Computed values

When MnFeSi2 (space group Fm-3m) is calculated with DFT-r2SCAN, the crystallographic density D_x is 6.70 g/cm³, the energy above the convex hull of competing phases is 131 meV per atom, the atomization energy per atom is 4.51 eV per atom and the density of states at the Fermi level is 0.56 per eV per atom.

We ran DFT-r2SCAN on a (11-26)-oriented surface of LiNbO3-type ZnTiO3 and found that its surface energy σ is 1.3 J m-2.

We ran perturbation theory (r2SCAN) on ordered TlSe0.5S0.5 (space group P4/mbm) (temperature: 300, bands: hse06, carriers: electrons, doping: 19) and found that its high-frequency dielectric constant used as input to AMSET is 9.5.

We ran r2SCAN+rVV10 on NaNbSe2 (space group P6_3/mmc) and found that its crystallographic density D_x is 5.64 g/cm³, its energy above the convex hull of competing phases is -41 meV per atom and its atomization energy per atom is 4.53 eV per atom.

When HfTa2Nb5 (space group R-3m) is calculated with isotropic Eliashberg theory in r2SCAN, the superconducting critical temperature T_c from the isotropic Eliashberg equations is 12.7 K.

We ran the Boltzmann equation for a metal (r2SCAN, scaled by Ziman's formula, with PBEsol's spin-orbit correction) on Li2PdSn (space group F-43m) (spin-orbit: if heavy) and found that its phonon-limited resistivity at 77 K from the Ziman formula (r2SCAN, including any spin-orbit correction) is 1.48 μΩ·cm.

We ran DFT-PBEsol on Li3NiIr5Zn (space group Cm) and found that its shear modulus is 67 GPa and its elastic modulus (E) is 176 GPa.

When CdS (space group P4/nmm) is calculated with G0W0@r2SCAN, the G0W0 electron lifetime at 15 eV above the CBM is 0.63 fs.